{"formula": "tetragonal zirconium niobium copper germanide (ZrNbCu2Ge4)", "sg": "P4mm", "xc": "r²SCAN", "C_abs/V of a small sphere in water (400–700 nm) [μm²/μm³]": 11, "C_abs/V of a small sphere in water (700–1350 nm) [μm²/μm³]": 3.2}
{"formula": "RbAg3Zn4F12", "sg": "Im-3", "xc": "r²SCAN", "E above hull [meV/atom]": 4, "cohesive energy [eV atom⁻¹]": 3.51, "density [g/cm³]": 5.84}